When TlCu2InCl6 (space group R-3) is calculated with r2SCAN (remark: without LO-TO splitting), the maximum zone-center phonon frequency (no LO-TO splitting) is 278 cm⁻¹. We ran MACE-MPA-0 (machine-learned potential) on rhombohedral Mg₄SSe₃ (space group No. 160) (remark: without LO-TO splitting) and found that its maximum zone-center phonon frequency (no LO-TO splitting) is 362 cm⁻¹. We ran HSE06 on ZnLaAg2 (space group R-3m) (on the lattice of MgLaAg2) (remark: without LO-TO splitting) and found that its maximum zone-center phonon frequency (no LO-TO splitting) is 134 cm⁻¹. When Ga4PAsSb2 (space group Pmm2) (+0.75% uniaxial strain along [010]) is calculated with SevenNet-0+D3(BJ) (machine-learned potential) (remark: without LO-TO splitting), the maximum zone-center phonon frequency (no LO-TO splitting) is 312 cm⁻¹. When orthorhombic AlSn₃Cu₂ (space group No. 42) is calculated with PBEsol (remark: without LO-TO splitting), the maximum zone-center phonon frequency (no LO-TO splitting) is 180 cm⁻¹. When Fe2As2O7 (space group C2/m) is calculated with CHGNet 0.3.0 (machine-learned potential) (remark: doubtful: it relaxed to a cell whose proportions differ from the given one's by over 8%; without LO-TO splitting), the maximum zone-center phonon frequency (no LO-TO splitting) is 792 cm⁻¹. When tetragonal CdSc₂O₄ (space group No. 111) is calculated with r2SCAN (remark: without LO-TO splitting), the maximum zone-center phonon frequency (no LO-TO splitting) is 657 cm⁻¹. When triclinic In₂Si₂S₃O₃ (space group No. 1) (-1% uniaxial strain along [001]) is calculated with PET-MAD-S 1.6 (machine-learned potential) (remark: without LO-TO splitting), the maximum zone-center phonon frequency (no LO-TO splitting) is 843 cm⁻¹. When AuAgBr6 (space group R-3) is calculated with PET-MAD-S 1.6 (machine-learned potential) (remark: without LO-TO splitting), the maximum zone-center phonon frequency (no LO-TO splitting) is 202 cm⁻¹. We ran AM05 on InMg (space group P4/mmm) (remark: without LO-TO splitting) and found that its maximum zone-center phonon frequency (no LO-TO splitting) is 210 cm⁻¹. When orthorhombic AlMo₅ (space group No. 65) is calculated with PBEsol (remark: without LO-TO splitting), the maximum zone-center phonon frequency (no LO-TO splitting) is 369 cm⁻¹. We ran r2SCAN on trigonal CaTlO₆Br (space group No. 149) (on the lattice of CaTlO6I) (remark: without LO-TO splitting) and found that its maximum zone-center phonon frequency (no LO-TO splitting) is 613 cm⁻¹. When tetragonal AgAcPb₂Se₄ (space group No. 139) (on the lattice of NaAcPb2Se4) is calculated with r2SCAN (remark: without LO-TO splitting), the maximum zone-center phonon frequency (no LO-TO splitting) is 153 cm⁻¹. When A15 V₃Pd is calculated with PBEsol (remark: without LO-TO splitting), the maximum zone-center phonon frequency (no LO-TO splitting) is 265 cm⁻¹. When rhombohedral Hg₂Zn₃S₅ (space group No. 160) is calculated with LDA (remark: without LO-TO splitting), the maximum zone-center phonon frequency (no LO-TO splitting) is 349 cm⁻¹. We ran PBEsol on tetragonal La₂Sc₂Ge₂N (space group No. 139) (remark: without LO-TO splitting) and found that its maximum zone-center phonon frequency (no LO-TO splitting) is 453 cm⁻¹.